DFT results

orthorhombic BaAu (Pnma); r²SCAN; D_calc: 8.29 g/cm³; energy relative to competing phases: -32 meV atom⁻¹; cohesive energy: 3.51 eV/atom; DOS(E_F): 0.63 per eV per atom
triclinic Sr₄Sn₁₁WO₁₆ (P1); r²SCAN; D_calc: 5.87 g/cm³; energy relative to competing phases: 222 meV atom⁻¹; cohesive energy: 4.76 eV/atom
orthorhombic ScFeSi (Pnma); r2SCAN+rVV10; D_calc: 4.65 g/cm³; energy relative to competing phases: -1 meV atom⁻¹; cohesive energy: 5.27 eV/atom; DOS(E_F): 0.61 per eV per atom
orthorhombic KSCN (potassium thiocyanate) (Pnma); r²SCAN; D_calc: 1.57 g/cm³; energy relative to competing phases: 47 meV atom⁻¹; cohesive energy: 4.56 eV/atom; vs experiment: KSCN (Pbcm): density 1.886 g/cm³ (printed as relative density)